Calculations on RbYSSe (R3m) with PET-OMAD-S+D3(BJ) (machine-learned potential) yield a G_VRH of 28.62 GPa, an isotropic Young's modulus in the Voigt–Reuss–Hill (VRH) scheme of 71.26 GPa, a C11 of 85.83 GPa, a C12 of 23.43 GPa, a C13 of 29.89 GPa and a C33 of 81.25 GPa.